First-principles data

## PtSSe (P3m1), at 6 GPa
BEEF-vdW results
volume per atom: 18.5 Å^3/atom

## Br6 V1 Zr1 (P-31m), pressurized to 1.5 GPa
SevenNet-l3i5+D3(BJ) (machine-learned potential) results
volume per atom: 27.3 Å^3/atom

## Al2 In1 P2 Sb1 (I-4m2)
DFT-LDA results
volume per atom: 24.4 Å^3/atom

## MgAgSn (F-43m)
r2SCAN meta-GGA results
volume per atom: 22.7 Å^3/atom